DFT results

## gaseous W(CO)4(PMe3)⁻, doublet, anion of: tetracarbonyl(trimethylphosphine)tungsten
ωB97X-D3(BJ) results
distance from the W centre to the nearest ligand C atom: 1.936 Å
largest W–C separation between centre and ligand: 2.023 Å
W–P separation: 2.426 Å
minimum bond angle θ(C–W–C): 91 degrees
largest C–W–C bond angle: 159 degrees
smallest carbon–tungsten–phosphorus angle: 86 degrees